Simulation summary

Compound  Symmetry  System  Functional  Result
Co2PtSi4  R-3m  -  r²SCAN  reflectivity at 450 nm 39 %; reflectivity at 550 nm 49 %; reflectivity at 633 nm 55 %; reflectivity at 650 nm 56 %
tetragonal Sr₂Ag₅Ga₃  P4̄m2  -  r²SCAN  real relative permittivity (n² − k²) at 633 nm -11; ε″(633 nm) 18
Ag3Br2Cl  P3m1  -  r2SCAN+rVV10  shortest Ag–Cl distance 2.57 Å; shortest Ag–Br distance 2.67 Å
Eu3BiO7  P-1  151Eu Mössbauer spectrum  r²SCAN  site-averaged isomer shift δIS (rel. to EuF₃) 1.1 mm/s